Relaxed structures from a DFT study of S on Rh's site at the 1/2⟨110⟩ edge dislocation in Rh (Fm-3m)

They can include metastable forms and reference structures, such as a clean host or a free molecule. Learned potentials proposed many of the starting structures, and made any amorphous part.

The defect in the dipole's cell (Rh743S), relaxed in PBEsol with the first 496 atoms held:
744
Lattice="41.6992 0 0 0.0692 26.1953 2.3156 0 0 9.2623" pbc="T T T"
Rh 16.78 1.034 0.742
Rh 36.153 1.019 0.745
Rh 14 1.176 0.719
Rh 11.214 1.309 0.691
Rh 22.491 7.32 0.716
Rh 25.157 7.276 0.715
Rh 27.825 7.275 0.715
Rh 30.493 7.317 0.715
Rh 19.832 7.403 0.717
Rh 33.156 7.396 0.716
Rh 17.188 7.516 0.725
Rh 35.806 7.503 0.72
Rh 38.43 7.634 0.739
Rh 25.084 0.738 0.801
Rh 27.861 0.737 0.801
Rh 22.314 0.795 0.788
Rh 30.628 0.792 0.788
Rh 19.55 0.901 0.766
Rh 33.389 0.894 0.767
Rh 14.578 7.658 0.751
Rh 12.017 7.824 0.811
Rh 41.007 7.792 0.788
Rh 1.848 7.905 0.868
Rh 4.384 7.889 0.949
Rh 9.481 7.899 0.9
Rh 6.939 7.875 0.963
Rh 7.033 3.547 1.344
Rh 12.718 3.399 1.441
Rh 9.903 3.521 1.391
Rh 23.942 16.073 1.432
Rh 26.51 16.068 1.42
Rh 29.078 16.066 1.433
Rh 23.738 2.932 1.529
Rh 26.478 2.904 1.532
Rh 29.216 2.93 1.529
Rh 20.998 3.008 1.517
Rh 31.953 3.004 1.519
Rh 18.252 3.119 1.499
Rh 34.696 3.109 1.502
Rh 37.447 3.234 1.481
Rh 15.493 3.253 1.474
Rh 40.213 3.371 1.452
Rh 21.224 9.548 1.485
Rh 23.859 9.484 1.477
Rh 26.498 9.463 1.474
Rh 29.138 9.481 1.477
Rh 31.776 9.541 1.483
Rh 18.597 9.649 1.496
Rh 34.407 9.638 1.492
Rh 15.987 9.783 1.515
Rh 37.022 9.764 1.509
Rh 13.395 9.936 1.548
Rh 39.62 9.91 1.537
Rh 21.361 16.123 1.467
Rh 31.661 16.115 1.47
Rh 34.248 16.243 1.51
Rh 18.775 16.253 1.508
Rh 16.181 16.405 1.539
Rh 10.809 10.058 1.59
Rh 5.607 5.671 1.94
Rh 2.731 5.662 2.002
Rh 8.459 5.662 1.965
Rh 11.401 5.601 2.108
Rh 25.235 18.293 2.093
Rh 27.79 18.286 2.097
Rh 16.992 5.339 2.244
Rh 35.967 5.327 2.25
Rh 14.24 5.472 2.208
Rh 38.702 5.452 2.223
Rh 41.498 5.583 2.156
Rh 22.575 11.704 2.241
Rh 25.194 11.664 2.229
Rh 27.812 11.662 2.229
Rh 30.432 11.698 2.241
Rh 22.695 18.273 2.163
Rh 30.329 18.262 2.172
Rh 20.159 18.365 2.249
Rh 22.426 5.138 2.272
Rh 25.132 5.09 2.277
Rh 27.836 5.09 2.277
Rh 30.541 5.136 2.273
Rh 19.714 5.225 2.262
Rh 33.25 5.219 2.264
Rh 19.958 11.789 2.258
Rh 33.052 11.78 2.257
Rh 17.351 11.916 2.278
Rh 35.662 11.901 2.276
Rh 14.754 12.065 2.305
Rh 12.157 12.201 2.336
Rh 32.866 18.359 2.256
Rh 17.592 18.531 2.305
Rh 14.976 18.669 2.328
Rh 18.145 25.012 2.33
Rh 34.92 25 2.33
Rh 15.367 25.154 2.306
Rh 12.598 25.284 2.283
Rh 23.721 24.787 2.385
Rh 26.539 24.764 2.396
Rh 29.353 24.784 2.384
Rh 20.931 24.876 2.357
Rh 32.139 24.871 2.355
Rh 15.391 1.105 3.046
Rh 37.538 1.086 3.05
Rh 12.607 1.247 3.021
Rh 23.824 7.293 3.031
Rh 26.491 7.27 3.03
Rh 29.16 7.291 3.031
Rh 21.16 7.357 3.032
Rh 31.826 7.352 3.031
Rh 34.484 7.447 3.033
Rh 18.507 7.456 3.035
Rh 15.878 7.583 3.05
Rh 37.122 7.566 3.042
Rh 21.312 13.932 3.018
Rh 23.912 13.874 2.99
Rh 26.507 13.86 2.98
Rh 29.102 13.869 2.991
Rh 31.704 13.924 3.019
Rh 34.305 14.039 3.05
Rh 26.473 0.73 3.118
Rh 20.932 0.843 3.093
Rh 23.698 0.76 3.112
Rh 29.246 0.758 3.112
Rh 32.009 0.839 3.093
Rh 18.166 0.966 3.069
Rh 34.77 0.955 3.071
Rh 13.291 7.742 3.093
Rh 39.725 7.71 3.074
Rh 0.58 7.864 3.14
Rh 18.713 14.05 3.051
Rh 16.117 14.2 3.079
Rh 13.514 14.338 3.102
Rh 16.527 20.783 3.133
Rh 3.115 7.908 3.229
Rh 10.748 7.88 3.169
Rh 19.302 20.645 3.183
Rh 33.753 20.635 3.176
Rh 5.66 7.875 3.282
Rh 8.213 7.888 3.255
Rh 22.202 20.537 3.324
Rh 30.872 20.53 3.307
Rh 25.11 20.503 3.421
Rh 27.954 20.499 3.417
Rh 5.598 3.55 3.658
Rh 8.47 3.543 3.677
Rh 11.318 3.47 3.736
Rh 25.227 16.07 3.738
Rh 27.792 16.065 3.739
Rh 25.108 2.911 3.847
Rh 27.847 2.91 3.847
Rh 22.369 2.965 3.84
Rh 30.584 2.962 3.841
Rh 19.627 3.06 3.824
Rh 33.324 3.054 3.827
Rh 16.875 3.184 3.803
Rh 36.07 3.17 3.808
Rh 14.108 3.325 3.774
Rh 38.828 3.302 3.783
Rh 41.604 3.441 3.75
Rh 22.541 9.511 3.796
Rh 25.179 9.468 3.791
Rh 27.818 9.467 3.79
Rh 30.457 9.506 3.795
Rh 19.909 9.594 3.805
Rh 33.093 9.586 3.803
Rh 17.29 9.713 3.82
Rh 35.717 9.698 3.815
Rh 38.323 9.835 3.837
Rh 14.689 9.859 3.846
Rh 22.653 16.088 3.763
Rh 30.368 16.08 3.765
Rh 20.069 16.18 3.804
Rh 32.954 16.171 3.806
Rh 17.48 16.331 3.841
Rh 12.102 10.006 3.884
Rh 9.517 10.087 3.924
Rh 14.877 16.474 3.865
Rh 20.824 22.717 3.941
Rh 32.239 22.713 3.938
Rh 18.038 22.864 3.904
Rh 15.274 23.003 3.876
Rh 23.664 22.631 3.999
Rh 26.537 22.621 4.026
Rh 29.408 22.625 3.994
Rh 9.921 5.642 4.338
Rh 4.181 5.672 4.271
Rh 7.027 5.668 4.258
Rh 1.252 5.631 4.398
Rh 23.962 18.278 4.437
Rh 26.513 18.297 4.4
Rh 29.061 18.266 4.444
Rh 15.623 5.404 4.545
Rh 12.839 5.542 4.488
Rh 40.089 5.519 4.515
Rh 26.503 11.659 4.543
Rh 21.428 18.301 4.524
Rh 31.596 18.293 4.532
Rh 23.779 5.109 4.591
Rh 26.484 5.084 4.593
Rh 29.188 5.107 4.591
Rh 21.071 5.178 4.583
Rh 31.895 5.173 4.585
Rh 18.355 5.279 4.57
Rh 34.607 5.27 4.573
Rh 37.33 5.388 4.554
Rh 21.266 11.741 4.565
Rh 23.885 11.679 4.55
Rh 29.122 11.675 4.55
Rh 31.743 11.733 4.564
Rh 18.653 11.848 4.583
Rh 34.359 11.836 4.581
Rh 16.052 11.989 4.606
Rh 36.964 11.971 4.602
Rh 13.456 12.138 4.636
Rh 18.882 18.449 4.597
Rh 34.145 18.441 4.602
Rh 16.289 18.604 4.635
Rh 16.755 25.083 4.633
Rh 13.981 25.221 4.61
Rh 22.324 24.823 4.688
Rh 25.126 24.769 4.709
Rh 27.951 24.767 4.708
Rh 30.748 24.82 4.686
Rh 19.538 24.941 4.658
Rh 33.53 24.933 4.658
Rh 11.214 1.309 5.322
Rh 22.491 7.32 5.347
Rh 25.157 7.276 5.346
Rh 27.825 7.275 5.346
Rh 30.493 7.317 5.347
Rh 19.832 7.403 5.348
Rh 33.156 7.396 5.347
Rh 22.613 13.896 5.318
Rh 25.21 13.864 5.298
Rh 27.803 13.86 5.298
Rh 30.403 13.889 5.319
Rh 20.012 13.984 5.35
Rh 25.084 0.738 5.432
Rh 27.861 0.737 5.432
Rh 22.314 0.795 5.419
Rh 30.628 0.792 5.419
Rh 19.55 0.901 5.397
Rh 33.389 0.894 5.398
Rh 16.78 1.034 5.373
Rh 36.153 1.019 5.376
Rh 14 1.176 5.35
Rh 17.188 7.516 5.356
Rh 35.806 7.503 5.351
Rh 38.43 7.634 5.37
Rh 14.578 7.658 5.382
Rh 12.017 7.824 5.443
Rh 41.007 7.792 5.419
Rh 33.005 13.975 5.351
Rh 17.415 14.124 5.381
Rh 14.817 14.272 5.407
Rh 15.16 20.847 5.436
Rh 1.848 7.905 5.5
Rh 9.481 7.899 5.531
Rh 32.336 20.574 5.542
Rh 17.906 20.715 5.468
Rh 4.384 7.889 5.58
Rh 6.939 7.875 5.594
Rh 20.728 20.582 5.555
Rh 23.672 20.511 5.707
Rh 26.531 20.5 5.743
Rh 29.397 20.505 5.696
Rh 7.033 3.547 5.975
Rh 9.903 3.521 6.022
Rh 20.998 3.008 6.148
Rh 18.252 3.119 6.13
Rh 34.696 3.109 6.133
Rh 37.447 3.234 6.112
Rh 15.493 3.252 6.105
Rh 12.718 3.399 6.072
Rh 40.213 3.371 6.083
Rh 21.224 9.548 6.116
Rh 23.859 9.484 6.108
Rh 26.498 9.463 6.105
Rh 29.138 9.481 6.108
Rh 31.776 9.541 6.114
Rh 18.597 9.649 6.127
Rh 34.407 9.638 6.123
Rh 15.987 9.783 6.147
Rh 37.022 9.764 6.14
Rh 21.361 16.123 6.098
Rh 23.942 16.073 6.063
Rh 26.51 16.068 6.051
Rh 29.078 16.066 6.064
Rh 31.661 16.115 6.101
Rh 34.248 16.243 6.141
Rh 18.775 16.253 6.139
Rh 23.738 2.932 6.16
Rh 26.478 2.904 6.163
Rh 29.216 2.93 6.161
Rh 31.953 3.004 6.15
Rh 13.395 9.936 6.179
Rh 39.62 9.91 6.169
Rh 10.809 10.058 6.221
Rh 16.181 16.405 6.17
Rh 19.427 22.79 6.237
Rh 33.633 22.782 6.235
Rh 16.654 22.935 6.205
Rh 13.897 23.066 6.181
Rh 25.101 22.624 6.336
Rh 27.972 22.62 6.333
Rh 22.235 22.659 6.284
Rh 30.832 22.655 6.279
Rh 2.731 5.662 6.633
Rh 5.607 5.671 6.571
Rh 8.459 5.662 6.597
Rh 11.401 5.601 6.739
Rh 25.235 18.293 6.724
Rh 27.79 18.286 6.728
Rh 14.24 5.472 6.839
Rh 41.498 5.583 6.787
Rh 22.695 18.273 6.794
Rh 30.329 18.262 6.803
Rh 22.426 5.138 6.903
Rh 25.132 5.09 6.908
Rh 27.836 5.09 6.908
Rh 30.541 5.136 6.904
Rh 19.714 5.225 6.893
Rh 33.25 5.219 6.895
Rh 16.992 5.339 6.875
Rh 35.967 5.327 6.881
Rh 38.702 5.452 6.854
Rh 22.575 11.704 6.872
Rh 25.194 11.664 6.86
Rh 27.812 11.662 6.861
Rh 30.432 11.698 6.872
Rh 19.958 11.789 6.889
Rh 33.052 11.78 6.888
Rh 17.351 11.916 6.909
Rh 35.662 11.901 6.907
Rh 14.754 12.065 6.936
Rh 20.159 18.365 6.88
Rh 32.866 18.359 6.887
Rh 17.592 18.531 6.936
Rh 15.367 25.154 6.937
Rh 12.598 25.284 6.914
Rh 12.157 12.201 6.967
Rh 14.976 18.669 6.959
Rh 23.721 24.787 7.016
Rh 26.539 24.764 7.027
Rh 29.353 24.784 7.015
Rh 20.931 24.876 6.988
Rh 32.139 24.871 6.986
Rh 18.145 25.012 6.961
Rh 34.92 25 6.961
Rh 21.312 13.932 7.649
Rh 23.912 13.874 7.621
Rh 26.507 13.86 7.611
Rh 29.102 13.869 7.622
Rh 31.704 13.924 7.65
Rh 26.473 0.73 7.749
Rh 20.932 0.843 7.724
Rh 23.698 0.76 7.743
Rh 29.246 0.758 7.742
Rh 32.009 0.839 7.724
Rh 18.166 0.966 7.7
Rh 34.77 0.955 7.702
Rh 15.391 1.105 7.677
Rh 37.538 1.086 7.681
Rh 12.607 1.247 7.652
Rh 23.824 7.293 7.662
Rh 26.491 7.27 7.661
Rh 29.16 7.291 7.662
Rh 21.16 7.357 7.663
Rh 31.826 7.352 7.662
Rh 34.484 7.447 7.663
Rh 18.507 7.456 7.666
Rh 15.878 7.583 7.681
Rh 37.122 7.566 7.673
Rh 13.291 7.742 7.723
Rh 39.725 7.71 7.705
Rh 34.305 14.039 7.682
Rh 18.713 14.05 7.682
Rh 16.117 14.2 7.711
Rh 13.514 14.338 7.733
Rh 0.58 7.864 7.771
Rh 10.748 7.88 7.8
Rh 19.302 20.645 7.814
Rh 33.753 20.635 7.808
Rh 16.527 20.783 7.764
Rh 3.115 7.909 7.86
Rh 5.66 7.875 7.913
Rh 8.213 7.888 7.885
Rh 30.872 20.53 7.938
Rh 22.202 20.537 7.955
Rh 27.955 20.499 8.048
Rh 25.11 20.503 8.052
Rh 5.598 3.55 8.288
Rh 8.47 3.543 8.308
Rh 16.874 3.183 8.434
Rh 36.07 3.17 8.439
Rh 14.108 3.325 8.405
Rh 38.828 3.302 8.414
Rh 41.604 3.441 8.381
Rh 11.318 3.469 8.366
Rh 22.541 9.511 8.427
Rh 25.179 9.468 8.421
Rh 27.818 9.467 8.421
Rh 30.457 9.506 8.426
Rh 19.909 9.594 8.436
Rh 33.093 9.586 8.434
Rh 35.717 9.698 8.446
Rh 22.653 16.088 8.394
Rh 25.227 16.07 8.369
Rh 27.792 16.065 8.37
Rh 30.368 16.08 8.396
Rh 20.069 16.18 8.434
Rh 32.954 16.171 8.437
Rh 25.108 2.911 8.478
Rh 27.847 2.91 8.478
Rh 22.369 2.965 8.471
Rh 30.584 2.962 8.472
Rh 19.627 3.06 8.455
Rh 33.324 3.054 8.457
Rh 17.29 9.713 8.451
Rh 38.323 9.835 8.468
Rh 14.689 9.859 8.477
Rh 12.102 10.006 8.515
Rh 17.48 16.331 8.471
Rh 14.877 16.474 8.496
Rh 18.038 22.864 8.535
Rh 15.274 23.003 8.507
Rh 9.517 10.087 8.555
Rh 23.664 22.631 8.631
Rh 29.408 22.625 8.625
Rh 20.824 22.717 8.572
Rh 32.239 22.713 8.569
Rh 26.537 22.621 8.657
Rh 4.181 5.672 8.902
Rh 7.027 5.668 8.889
Rh 1.251 5.631 9.029
Rh 9.921 5.642 8.969
Rh 26.513 18.297 9.031
Rh 12.839 5.542 9.119
Rh 40.089 5.519 9.145
Rh 23.962 18.278 9.068
Rh 29.061 18.266 9.075
Rh 23.779 5.109 9.221
Rh 26.484 5.084 9.224
Rh 29.188 5.107 9.222
Rh 21.071 5.178 9.214
Rh 31.895 5.173 9.216
Rh 18.355 5.279 9.201
Rh 34.607 5.27 9.204
Rh 15.623 5.404 9.176
Rh 37.33 5.388 9.185
Rh 21.266 11.741 9.196
Rh 23.885 11.679 9.181
Rh 26.503 11.659 9.174
Rh 29.122 11.675 9.181
Rh 31.743 11.733 9.195
Rh 18.653 11.848 9.214
Rh 34.359 11.836 9.212
Rh 16.052 11.989 9.237
Rh 36.964 11.971 9.233
Rh 21.428 18.301 9.155
Rh 31.596 18.293 9.163
Rh 18.882 18.449 9.228
Rh 34.145 18.441 9.233
Rh 13.981 25.221 9.241
Rh 13.456 12.138 9.266
Rh 16.289 18.604 9.266
Rh 22.324 24.823 9.319
Rh 25.126 24.769 9.34
Rh 27.95 24.767 9.339
Rh 30.748 24.82 9.317
Rh 19.538 24.941 9.289
Rh 33.53 24.933 9.288
Rh 16.755 25.083 9.264
Rh 22.613 13.896 9.949
Rh 25.21 13.864 9.928
Rh 27.803 13.861 9.929
Rh 30.403 13.889 9.95
Rh 20.012 13.984 9.981
Rh 33.005 13.975 9.982
Rh 17.415 14.124 10.012
Rh 14.817 14.272 10.038
Rh 17.906 20.715 10.099
Rh 15.16 20.847 10.066
Rh 20.728 20.582 10.186
Rh 32.336 20.574 10.173
Rh 23.673 20.511 10.338
Rh 29.397 20.505 10.327
Rh 26.531 20.5 10.374
Rh 16.654 22.935 10.836
Rh 13.897 23.066 10.812
Rh 22.235 22.659 10.915
Rh 30.833 22.655 10.91
Rh 19.427 22.79 10.867
Rh 33.633 22.782 10.866
Rh 25.101 22.624 10.966
Rh 27.972 22.619 10.964
Rh 38.925 1.153 0.724
Rh 0.005 1.285 0.699
Rh 2.791 1.382 0.669
Rh 5.601 1.409 0.654
Rh 8.423 1.39 0.663
Rh 1.308 3.504 1.411
Rh 4.162 3.551 1.353
Rh 36.843 16.389 1.54
Rh 0.508 10.043 1.577
Rh 3.093 10.103 1.613
Rh 5.663 10.102 1.632
Rh 8.229 10.101 1.623
Rh 13.569 16.535 1.557
Rh 39.455 16.516 1.56
Rh 0.384 16.615 1.573
Rh 10.941 16.633 1.567
Rh 3.017 16.677 1.59
Rh 5.664 16.708 1.58
Rh 8.304 16.69 1.575
Rh 4.286 25.436 2.248
Rh 38.263 12.041 2.299
Rh 40.864 12.187 2.332
Rh 35.437 18.519 2.309
Rh 38.055 18.651 2.329
Rh 12.331 18.78 2.333
Rh 40.706 18.758 2.328
Rh 4.335 18.884 2.327
Rh 7.008 18.896 2.322
Rh 9.671 18.857 2.334
Rh 37.694 25.135 2.308
Rh 40.459 25.262 2.286
Rh 1.518 25.371 2.264
Rh 9.835 25.386 2.26
Rh 1.766 12.268 2.361
Rh 4.364 12.303 2.384
Rh 6.956 12.315 2.389
Rh 9.555 12.28 2.369
Rh 1.652 18.828 2.352
Rh 40.313 1.222 3.028
Rh 1.397 1.341 3
Rh 4.191 1.404 2.974
Rh 7.016 1.407 2.971
Rh 9.822 1.359 2.991
Rh 36.902 14.182 3.078
Rh 39.503 14.317 3.099
Rh 0.418 14.417 3.117
Rh 10.899 14.44 3.119
Rh 3.042 14.484 3.137
Rh 5.664 14.507 3.14
Rh 8.281 14.498 3.135
Rh 36.52 20.767 3.131
Rh 13.8 20.905 3.11
Rh 39.245 20.884 3.113
Rh 0.253 20.975 3.106
Rh 11.086 21.004 3.097
Rh 2.959 21.089 3.066
Rh 5.689 21.099 3.078
Rh 8.378 21.067 3.09
Rh 2.728 3.542 3.696
Rh 35.544 16.318 3.842
Rh 1.568 23.204 3.839
Rh 9.785 23.216 3.84
Rh 4.309 23.277 3.83
Rh 7.045 23.266 3.833
Rh 40.914 9.981 3.872
Rh 1.802 10.082 3.913
Rh 4.379 10.103 3.942
Rh 6.946 10.1 3.945
Rh 38.147 16.454 3.866
Rh 1.698 16.641 3.899
Rh 12.256 16.588 3.878
Rh 40.768 16.57 3.879
Rh 4.329 16.678 3.906
Rh 6.982 16.708 3.892
Rh 9.622 16.666 3.887
Rh 35.018 22.852 3.903
Rh 37.779 22.985 3.877
Rh 12.525 23.124 3.855
Rh 40.527 23.102 3.858
S 3.307 19.24 4.434
Rh 39.561 12.113 4.63
Rh 36.751 18.588 4.638
Rh 13.653 18.728 4.647
Rh 11.001 18.823 4.649
Rh 8.344 18.885 4.649
Rh 36.308 25.068 4.634
Rh 39.077 25.2 4.612
Rh 0.14 25.32 4.589
Rh 11.217 25.341 4.586
Rh 2.899 25.409 4.57
Rh 5.676 25.446 4.563
Rh 8.452 25.42 4.567
Rh 0.463 12.23 4.662
Rh 10.856 12.248 4.668
Rh 3.065 12.295 4.691
Rh 5.662 12.307 4.705
Rh 8.256 12.3 4.696
Rh 39.376 18.709 4.651
Rh 0.327 18.793 4.658
Rh 5.669 18.892 4.657
Rh 0.004 1.285 5.33
Rh 2.791 1.379 5.302
Rh 5.601 1.409 5.285
Rh 8.421 1.389 5.294
Rh 38.928 1.151 5.354
Rh 35.603 14.11 5.38
Rh 38.204 14.253 5.405
Rh 12.208 14.394 5.426
Rh 40.813 14.376 5.425
Rh 1.732 14.459 5.443
Rh 9.589 14.474 5.443
Rh 37.884 20.829 5.437
Rh 40.602 20.938 5.423
Rh 1.601 21.006 5.416
Rh 9.733 21.041 5.408
Rh 12.442 20.958 5.418
Rh 4.331 21.1 5.419
Rh 7.037 21.091 5.406
Rh 4.351 14.5 5.454
Rh 6.97 14.508 5.454
Rh 35.145 20.702 5.464
Rh 1.308 3.504 6.042
Rh 4.162 3.553 5.984
Rh 2.938 23.238 6.149
Rh 5.69 23.286 6.15
Rh 0.508 10.042 6.209
Rh 3.093 10.101 6.247
Rh 36.844 16.389 6.172
Rh 13.568 16.535 6.188
Rh 39.457 16.518 6.19
Rh 0.394 16.621 6.197
Rh 10.94 16.633 6.198
Rh 3.016 16.669 6.214
Rh 5.65 16.703 6.211
Rh 8.3 16.693 6.204
Rh 36.4 22.92 6.205
Rh 39.151 23.046 6.182
Rh 0.196 23.156 6.164
Rh 8.417 23.248 6.152
Rh 11.154 23.175 6.162
Rh 5.663 10.101 6.263
Rh 8.23 10.099 6.254
Rh 38.263 12.042 6.931
Rh 35.437 18.519 6.939
Rh 37.693 25.135 6.939
Rh 40.464 25.257 6.914
Rh 1.521 25.369 6.894
Rh 4.285 25.433 6.879
Rh 7.069 25.443 6.881
Rh 9.836 25.387 6.891
Rh 40.861 12.18 6.96
Rh 1.764 12.269 6.992
Rh 4.366 12.305 7.015
Rh 6.958 12.308 7.018
Rh 9.555 12.281 7
Rh 38.054 18.652 6.965
Rh 1.662 18.83 6.974
Rh 12.331 18.78 6.965
Rh 40.706 18.764 6.974
Rh 4.318 18.875 6.981
Rh 7.003 18.899 6.96
Rh 9.671 18.857 6.967
Rh 1.396 1.342 7.63
Rh 4.192 1.404 7.605
Rh 7.014 1.404 7.603
Rh 9.821 1.359 7.622
Rh 40.314 1.221 7.659
Rh 36.903 14.182 7.709
Rh 39.507 14.318 7.73
Rh 0.422 14.426 7.75
Rh 13.799 20.905 7.741
Rh 39.245 20.886 7.742
Rh 0.258 20.986 7.728
Rh 2.957 21.044 7.721
Rh 11.086 21.004 7.728
Rh 5.675 21.09 7.714
Rh 8.379 21.068 7.721
Rh 10.899 14.44 7.751
Rh 3.043 14.482 7.77
Rh 5.661 14.511 7.773
Rh 8.28 14.497 7.765
Rh 36.519 20.768 7.763
Rh 2.727 3.543 8.327
Rh 40.914 9.982 8.503
Rh 1.802 10.083 8.545
Rh 35.544 16.317 8.473
Rh 38.147 16.456 8.497
Rh 12.256 16.589 8.509
Rh 40.769 16.571 8.512
Rh 1.705 16.654 8.525
Rh 4.341 16.701 8.532
Rh 6.983 16.704 8.523
Rh 9.622 16.667 8.517
Rh 35.018 22.852 8.534
Rh 37.778 22.986 8.508
Rh 12.524 23.124 8.486
Rh 40.524 23.103 8.49
Rh 1.565 23.198 8.469
Rh 9.784 23.216 8.471
Rh 4.305 23.258 8.457
Rh 7.046 23.265 8.465
Rh 4.38 10.105 8.575
Rh 6.945 10.101 8.577
Rh 39.077 25.2 9.244
Rh 0.14 25.32 9.222
Rh 11.217 25.34 9.217
Rh 2.901 25.413 9.196
Rh 5.674 25.443 9.192
Rh 8.452 25.419 9.2
Rh 39.562 12.113 9.261
Rh 0.462 12.233 9.292
Rh 10.856 12.248 9.299
Rh 3.066 12.303 9.317
Rh 5.663 12.311 9.335
Rh 8.256 12.299 9.327
Rh 36.74 18.589 9.269
Rh 13.656 18.728 9.278
Rh 39.372 18.709 9.282
Rh 0.329 18.808 9.286
Rh 11.002 18.823 9.28
Rh 3 18.871 9.288
Rh 5.679 18.904 9.273
Rh 8.339 18.882 9.279
Rh 36.308 25.069 9.266
Rh 35.603 14.11 10.011
Rh 38.203 14.252 10.036
Rh 1.614 21.028 10.038
Rh 9.732 21.041 10.039
Rh 12.441 20.958 10.049
Rh 4.323 21.085 10.019
Rh 7.025 21.085 10.032
Rh 12.208 14.395 10.057
Rh 40.811 14.377 10.054
Rh 1.73 14.461 10.077
Rh 4.353 14.505 10.089
Rh 6.971 14.51 10.085
Rh 9.59 14.474 10.074
Rh 35.145 20.702 10.096
Rh 37.885 20.829 10.067
Rh 40.601 20.939 10.052
Rh 36.4 22.92 10.836
Rh 39.154 23.046 10.814
Rh 0.2 23.154 10.796
Rh 8.415 23.246 10.782
Rh 11.153 23.174 10.793
Rh 2.939 23.255 10.766
Rh 5.673 23.27 10.777
Rh 7.064 25.438 11.51
